amorphous InGaZnO4 (cooled at 3 K/ps), O atom (bonded to 1 In, 1 Ga and 1 Zn; 3.46 Å from the defect) at interstitial H (charge +1; as a hydroxyl; nearest metals Zn at 2.3 Å, In at 2.7 Å, In at 2.7 Å, In at 2.8 Å and Zn at 3.0 Å) by r²SCAN (remark: not checked against measurements; a learned potential made the glass; without the cell's charged background, about 0.2 eV higher per unit of positive charge; with the core hole its sign may differ) => ΔEB(O 1s, initial state) with respect to the pristine-film O average -0.07 eV, initial-state O 1s core-level binding energy shift relative to the same atom in the defect-free structure 0.22 eV
amorphous mixed oxide of indium, gallium and zinc in the atomic proportions 1:3:6, Ga atom (bonded to 4 O; 2.91 Å from the defect) at an O vacancy holding two H (charge +2; as one H on metal and a hydroxyl; the missing O was bonded to 1 In, 1 Ga and 2 Zn; nearest metals Ga at 1.9 Å, Zn at 2.0 Å, Zn at 2.2 Å, In at 3.1 Å and Ga at 3.5 Å) by r²SCAN (remark: such values missed their lab check; a learned potential made the glass) => ⁷¹Ga quadrupole coupling constant (C_Q) -17.7 MHz, EFG tensor asymmetry 0.86
RuAl in Pm-3m, interstitial B, under 1 bar each of B2H6 and H2, if no compound forms by r2SCAN+rVV10 on rescaled r2SCAN geometries (remark: not checked against measurements) => common logarithm of the equilibrium B-to-host atom ratio in solid solution at 100 °C -4.8
Si(100)-(2×1):H with H–Si–Si–H dimers, F atom (in F4S, which has no bond to the surface; bonded to S; F-S 1.68 Å; one of 2 alike) of reacted SF6 (split into F4S (with no bond to the surface) and 2 × F (on Si)), coverage = 0.85/nm2 by PBEsol ΔSCF on r2SCAN+rVV10 geometries (remark: not checked against measurements; other products may be lower; less sure, as electrons probably drifted into a level that the hole pulls down) => F 1s BE shift (reference: F attached to S in SF₆ vapor) -4.32 eV
Sr-Si co-doped wurtzite AlN with 8.33% Sr and 8.33% Si on the cation sites, 0 GPa, Al₄₀Sr₄Si₄N₄₈ quasirandom supercell, single configuration, one polar domain by r²SCAN (remark: the same calculation in r2SCAN+rVV10 missed its lab check) => piezo coefficient d33 4.9 pm/V, piezo coefficient d31 -2.1 pm/V, piezo coefficient d15 -3.8 pm/V, film piezoelectric modulus d33,f under substrate clamping, along c 3.60 pm/V
S replacing Ni at the Σ11 (113)[11̄0] STGB in fluorite-structure NiSi₂, on the most open Ni site of the GB, 1 solute/0.72 nm² by r²SCAN (remark: not checked against measurements) => solute segregation energy, referenced to a substitutional site in bulk NiSi₂ (negative values favour segregation) -1.54 eV
HfSiO₄ in the amorphous state, reaction Si-O + H2 → Si-H + H-O of one molecule with one Si-O bond, scissile bond of 1.6 Å chosen to give a low-energy product, attacked Si center 4-fold coordinated by O, departing O 2-fold by Si with a bond angle of 130° by rev-vdW-DF2 on r2SCAN+rVV10 geometries (remark: not checked against measurements; a learned potential made the glass; the search is unsure in glasses with a metal) => energy of the unreacted molecule adjacent to the bond vs. the isolated molecule and guest-free glass 0.00 eV
Cr/Ir(111) (single adatom) by r2SCAN+rVV10 => closest Ir separation at the diffusion saddle point (lowest-barrier hop) 2.47 Å, height above the topmost atom of the clean surface at the saddle point of the lowest-barrier hop 2.05 Å, Bader charge at the saddle point of the lowest-barrier hop 0.82 e, adatom spin moment magnitude (Hirshfeld) at the lowest-barrier hopping saddle point 4.05 Bohr magnetons
Rh cluster with 3 atoms on W(110), energetically preferred flat adsorption geometry by r2SCAN+rVV10 => closest Rh···Rh contact within the cluster 2.80 Å, shortest distance to a surface W atom 2.43 Å, Σq_Bader over the cluster atoms -1.87 e, net Hirshfeld spin moment of the cluster 0.0 Bohr magnetons, E_adh (vs. isolated cluster at its as-adsorbed geometry, positive if bound) 16.27 eV
amorphous mixed oxide of indium, gallium and zinc in the atomic proportions 1:2:1, In atom (neighbours O at 2.07, 2.09, 2.11, 2.15 and 2.34 Å; nearest metal Ga at 3.10 Å; 6.45 Å from the defect) at an O vacancy holding one H (charge 0; as H on metal; the missing O was bonded to 1 In and 2 Ga; nearest metals Ga at 1.9 Å, Ga at 1.9 Å, Zn at 3.0 Å, Ga at 3.1 Å and Ga at 3.2 Å) by r²SCAN (remark: a learned potential made the glass; this form is never the stable one in HSE06) => s-projected atomic spin population (PAW sphere) 0.007 electrons, p-projected spin density integrated over the atomic PAW sphere 0.007 electrons, d spin density integrated over the atom's PAW sphere 0.007 electrons
Mn at the (11-21)[1-100] symmetric tilt grain boundary in hcp Ru, substituting for Ru, 1.19 solute atoms per nm² by LDA + Landauer transport (remark: the same calculation in r2SCAN missed its lab check on pure metals' clean boundaries; the functionals differ widely on the added resistance; what a magnetic solute adds depends strongly on the functional; may not be converged) => spin-up channel area-specific resistance 0.832 fΩ m², specific resistance of the spin-down channel 0.853 fΩ m²
LaPt in Cmcm, no. 63 by LAK (remark: not checked against measurements) => Sharvin conductance per unit area through the (111) plane 0.730 ×10¹⁵ S/m², orientation-averaged ballistic conductance per unit area 0.678 ×10¹⁵ S/m²
exit-channel complex of the gas-phase AlF₃ + AlH₃ → AlHF₂ + AlH₂F ligand exchange, singlet state by ωB97X-D3(BJ) => entropy minus the summed entropies of the isolated reactants, all at 1 bar and 298 K -145.6 J/(mol K), r_F–Al (extra reactant–reactant bond) 1.84 Å, Mayer bond order of the additional F–Al bond between the two reactants 0.56, sum of Hirshfeld charges on the atoms of the first reactant -0.06 e
surface reaction RhCl(PF₃)₂(ads) + H(ads) → Rh(PF₃)₂(ads) + HCl(ads) on Rh(211) by rev-vdW-DF2 (remark: this method missed its lab check; a bond is so stretched that an adsorbate may be little more than its pieces; freeing the products takes more than this barrier; the barrier may be far too high, as the path may not begin at the reactant's lowest pose; probably too high; only an estimate, as no saddle converged; a reactant or product has no intact minimum) => activation energy Ea (reference: reactants adsorbed separately) 1.26 eV
Pt at the Mo Σ3 (112) symmetric tilt GB with [11̄0] tilt axis (bcc), A = 0.73 nm² per solute by RPBE (remark: only its sign in r2SCAN was checked against measurements) => Rice-Wang embrittlement energy per solute atom, signed negative for embrittlers and positive for cohesion enhancers, solute at its lowest-energy site on either fracture surface -0.73 eV
free pair of neutral calcium and copper atoms, lowest state found, referenced to the free atoms by scalar-relativistic r2SCAN (remark: not checked against measurements) => interaction energy at a separation of 1.8 Å 0.951 eV, interaction energy at a separation of 2 Å -0.595 eV, interaction energy at a separation of 2.2 Å -1.383 eV
gas-phase dissociation InCl(OtBu) → InCl + OtBu by B2GP-PLYP-D3(BJ)//ωB97X-D3(BJ) (remark: not checked against measurements) => bond dissociation energy D_0 1.20 eV
α-NbO2 in I41/a, H on O's site, on the 16f site with 3 Nb neighbours at a mean 2.04 Å by r2SCAN with HSE06 band edges (remark: a lower state may be missing; a further charge may be stable; this method missed its lab check) => maximum stable charge state 1 e
free pair of neutral silicon and chromium atoms, lowest-energy electronic state found by scalar-relativistic r2SCAN => energy of the next electron configuration found above the lowest at 0.3 Å separation 0.24 eV, energy of the next electron configuration found above the lowest at 0.35 Å separation 0.42 eV, energy of the next electron configuration found above the lowest at 0.7 Å separation 0.43 eV, energy of the next electron configuration found above the lowest at 0.8 Å separation 0.08 eV, energy of the next electron configuration found above the lowest at 0.9 Å separation 0.44 eV, energy of the next electron configuration found above the lowest at 1 Å separation 0.06 eV
HfCl₄ adsorbed on bare rutile-phase SnO₂(110), undissociated, 0.78 molecules/nm² by rev-vdW-DF2//r2SCAN+rVV10 (remark: not checked against measurements; partly dissociated, with a bond stretched by over 18%; depends on the slab's thickness; at best metastable, as a reacted form is lower in r2SCAN+rVV10) => adsorption energy E_ads (negative = exothermic) -2.65 eV
gaseous WOF4(NHMe2) by PBE0-D3(BJ) => d(W-O), centre to ligand 1.679 Å, d(W-F), centre to ligand 1.864 Å, d(W-N), centre to ligand 2.424 Å, intrinsic atomic orbital charge on the central W 2.24 e, Bader charge of the central W atom 3.30 e
shorted metal-ferroelectric-metal structure of Pca2_1 Hf₀.₅Zr₀.₅O₂(111) with Ru(0001) as top and bottom electrodes, 6 cation layers, ordered alloy, hcp Ru strained to match the film, abrupt interfaces, single domain, polarization referenced to cubic fluorite by RPBE on r2SCAN+rVV10 geometries (remark: the same calculation in r2SCAN+rVV10 missed its lab check; includes any change in the interface's bonding) => change in electron Schottky barrier height on polarization reversal (P away from minus toward the electrode) -0.19 eV
amorphous SiO2 with 4.1 OH per nm², reaction O-[C5H13O2Si]* + HfI4 → O-HfI3* + [C5H13O2Si]I at a full inhibitor layer of trimethoxy(propyl)silane (bound by Si(nPr)(OMe)3 + H* → SiC5H13O2* + CH4O; 2.8 per nm²), 1.45 nm² cell, gas at 10 Pa by transition-state theory on r2SCAN+rVV10 (remark: not checked against measurements; a higher saddle may lie on the way; an unconfirmed saddle; one patch of a glass that a learned potential made; the separated products may be too high; the slab has a lower form; with estimated vibrations) => log10 of the net turnover frequency in s⁻¹ at 150 °C, neglecting competing reactions -30.0, log10 of the net turnover frequency in s⁻¹ at 250 °C, neglecting competing reactions -24.5, log10 of the net turnover frequency in s⁻¹ at 350 °C, neglecting competing reactions -20.7
cleavage of the Si–O bond by the oxygen atom of NH₂OH in a Si(OSiH₃)₂(OH)-OSiH₃ cluster representing SiO₂ in water, associative pathway, 3 additional explicit waters, etchant concentration 1 mol/L by ωB97M-V/SMD//B3LYP-D4 (remark: this method missed its lab check) => E_elec(PC) rel. to isolated reactants -16.7 kJ mol⁻¹
gas-phase dissociative ionization e⁻ + TeH(iPr) → TeH + iPr⁺ + 2 e⁻ by CCSD(T)//ωB97X-D3(BJ) (remark: not checked against measurements) => thermodynamic threshold energy at 0 K 9.48 eV
carbon in Fd3̄m, no. 227, 1/2[11̄0](111) slip, shuffle-type slip, 10×10²⁰ e⁻/cm³ of free carriers by PBEsol on r2SCAN geometries (remark: not checked against measurements) => unstable stacking energy, atoms relaxed only perpendicular to the fault plane 8252 mJ/m²
SiO₂ layer on Si₀.₅Ge₀.₅(001) strained to match silicon in-plane, Si dangling bond (backed by two Si and one Ge, a model of the Pb1 centre) near the interface, 1.0 Å into the Si0.5Ge0.5 from interface 1, total charge 0, reaction: Si• + H2 → Si-H + H by r²SCAN (remark: one path at one site in one model; the same calculation in HSE06 missed its lab check) => ΔEIS vs. DB⁰ + H₂(g) 0.11 eV, apparent reaction barrier measured from the isolated neutral dangling bond and gaseous H₂ 1.34 eV, final-state energy relative to the isolated neutral dangling bond and gas-phase H₂ 1.26 eV, reaction energy for infinitely separated reactants and products 1.34 eV
m-zirconium(IV) oxide, aluminum interstitial defect (Alᵢ) by DD-RSH-CAM => nearest-neighbor Al-O distance (charge state +3) 1.77 Å, nearest-neighbor Al-O distance (charge state +1) 1.75 Å
near-interfacial V_O defect with one H atom added, a-HfO₂ on a-InGaZn₄O₇, d_int = 6.7 Å (in a-InGaZn₄O₇, from interface #1) by r²SCAN (remark: one site in one model; a lower structure may be missing; the passivant doesn't stay bonded at the defect; includes a wider rearrangement of the stack; its depth differs with its charge; not checked against measurements) => Eb(H) at EF = EV of a-InGaZn₄O₇ (vs. free H atom, Eb > 0 means bound) 4.16 eV, E_bind of H (isolated-atom reference, positive = stable against loss of the atom), EF at mid-gap of amorphous InGaZn₄O₇ 3.50 eV, energy required to remove the H atom to a free atom, with the Fermi level at the CBM of amorphous InGaZn₄O₇ 2.84 eV
wurtzite AlN containing 4.17 at.% boron relative to total cations, (0001) film, equibiaxial strain +3%, one SQS realization (Al₄₆B₂N₄₈), single polarization domain by r2SCAN+rVV10 => clamped-ion piezoelectric constant e33 -0.28 C/m², e33^int 2.41 C/m², clamped-ion elastic stiffness constant c33 427 GPa
Cu₂O(100) surface bearing 5.6 bridging OH groups per nm², representing the native oxide of copper, reaction C4H12NSi* + H2O → C4H13NOSi + H* at a full inhibitor layer of bis(dimethylamino)dimethylsilane (bound by SiMe2(NMe2)2 + H* → SiC4H12N* + C2H7N; 1.4 per nm²), supercell area of 1.43 nm² by rev-vdW-DF2//r2SCAN+rVV10 (remark: r2SCAN+rVV10 missed its lab check on layers' densities and losses) => activation barrier relative to the adsorbed state 1.68 eV, ΔE‡ relative to the separated reactants 1.12 eV, E(adsorbed products) − E(separated reactants) -0.14 eV, ΔE, separated reactants → separated products 0.78 eV, energy required to desorb the gaseous product 0.91 eV
ordered Hf₀.₅Zr₀.₅O₂ in Pc, no. 7, carbon-on-oxygen substitution next to a hydrogen interstitial defect (C_O–Hᵢ), polar orthorhombic phase, Hf and Zr in alternate (001) planes, charge 0, spin 1/2, on the O site with 2 Hf and 1 Zr at a mean 2.11 Å, about C1 symmetry, nucleus: Hf with 6 O at 2.07 to 2.23 Å, 1 C at 2.15 Å and 1 H at 2.54 Å, 2.15 Å from the atom with the most spin by r2SCAN on HSE06 geometries (remark: this charge is never the stable one) => spin density integrated over the atom's Voronoi cell 0.002 electrons